{"formula": "wurtzite GaN", "sg": "P63mc", "case": "As on N's site next to B on Ga's site, charge +2, C1 symmetry, local vibrational mode: the 6th highest of 8, in a phonon gap", "xc": "r²SCAN", "remark": "its lab check passed, but had no case like this", "harmonic wavenumber [cm-1]": 422, "harmonic wavenumber (¹⁰B in place of ¹¹B at the defect's B) [cm-1]": 426}
{"formula": "MgF2 (bulk)", "sg": "P42/mnm", "case": "etch reaction MgF2(s) + 2 THF(g) → MgF2(THF)2(g)", "xc": "r2SCAN+rVV10", "overall reaction energy per atom removed [eV]": 1.91}
{"formula": "bare Ir(111) surface", "case": "ordered monolayer of the phosphonic acid C6H2F5O3P (R-PO(OH)2 → RPO3H* + ½ H2, R = pentafluorophenyl), 3.93 molecules per nm², 2 per cell", "xc": "r2SCAN+rVV10 on rev-vdW-DF2 geometries", "remark": "not checked against measurements", "work function of the uncoated surface [eV]": 5.64}
{"formula": "a-InGaO (In:Ga = 1:1)", "case": "O atom (bonded to 3 Ga; 2.24 Å from the defect) at interstitial H (charge -1; as a hydroxyl; nearest metals Ga at 2.3 Å, Ga at 2.6 Å, In at 2.6 Å, In at 2.9 Å and Ga at 3.1 Å)", "xc": "r²SCAN", "remark": "not checked against measurements; a learned potential made the glass; metals trap two of the electrons, and in HSE06 such forms are almost never as stable as charge +1; includes a lasting rearrangement of the glass; without the cell's charged background, about 0.2 eV higher per unit of positive charge; with the core hole its sign may differ", "initial-state O 1s binding-energy shift (relative to its element's mean in the defect-free film) [eV]": 1.30, "initial-state O 1s binding-energy shift (relative to the same atom without the defect) [eV]": 0.22}
{"formula": "amorphous InGaZnO_x (In/Ga/Zn molar ratio 5/1/3)", "case": "O atom (bonded to 4 In; 3.28 Å from the defect) at an O vacancy holding one H (charge +1; as H on metal; the missing O was bonded to 2 In and 2 Zn; nearest metals Zn at 1.9 Å, Zn at 2.0 Å, In at 2.2 Å, In at 2.4 Å and Ga at 3.3 Å)", "xc": "HSE06 on r2SCAN geometries", "remark": "such values missed their lab check; a learned potential made the glass", "quadrupole coupling C_Q of ¹⁷O [MHz]": -3.11}
{"formula": "the aqueous cleavage of the Si-O bond of Si(OH)3-OGe(OH)3 (a cluster model of SiGe's oxide) by H3PO4 with H3O⁺", "case": "3 further explicit waters, etchant at 1 mol/L, its parts already together, associative path", "xc": "r2SCAN-D4/SMD//B3LYP-D4", "remark": "this method missed its lab check", "Gibbs energy barrier at 25 °C (largest rise from the reactants or any minimum reached first) [kJ/mol]": 56.2, "log10 of the Eyring rate per bond in s⁻¹ (25 °C, 1 mol/L of preassociated etchant)": 3.0}
{"formula": "wurtzite GaN with Zn on 16.7% of the cation sites and Si on 16.7% of the cation sites", "case": "(0001) film at 0% biaxial strain, one quasi-random Ga32Zn8Si8N48 cell, lowest unconstrained path found for polarization reversal in 48 formula units", "xc": "LDA", "remark": "not checked against measurements", "switching barrier [meV per formula unit]": 114.4}
{"formula": "amorphous ZnSnO3", "case": "reaction Zn-O + NH3 → Zn-NH2 + H-O of one molecule with one Zn-O bond, at one 2.01 Å bond picked for a low transition state, with the attacked Zn bonded to 4 O, and the leaving O to 2 Sn and 1 Zn at angles of 98° and 132° to the bond", "xc": "transition-state theory on r2SCAN+rVV10", "remark": "not checked against measurements; a learned potential made the glass; other bonds change too; may be several orders of magnitude too high; the search is unsure in glasses with a metal; rough, as the saddle's unstable mode wasn't resolved; the energy may include a settling of the glass; a higher saddle may lie on the way; no tunnelling or back reaction", "log10 of the rate per bond in s⁻¹ (in equilibrium with the gas at 1 bar, 25 °C)": -7.8}